HSE06 hybrid DFT run on GaKSiO4 (space group P31c, #159) finished: calculated VBM–CBM gap = 5.8 eV
r2SCAN meta-GGA run on Pd2AsSe3 (space group C2/m, #12) finished: calculated VBM–CBM gap = 0.0 eV
HSE06 hybrid DFT run on ZrU3Rb3S8 (space group R-3m, #166) finished: calculated VBM–CBM gap = 0.0 eV
HSE06 hybrid DFT run on HgICl2 (space group P-1, #2) finished: calculated VBM–CBM gap = 0.7 eV
HSE06 hybrid DFT run on Pd3PtAs8 (space group R-3) finished: calculated VBM–CBM gap = 0.0 eV
HSE06 hybrid DFT run on LiAlAs2O7 (space group C2) finished: calculated VBM–CBM gap = 5.6 eV
r2SCAN meta-GGA run on AlInBeS4 (space group I-4, #82) finished: calculated VBM–CBM gap = 2.8 eV
HSE06 hybrid DFT run on CmCoH6 (space group R-3m, #166) finished: calculated VBM–CBM gap = 1.8 eV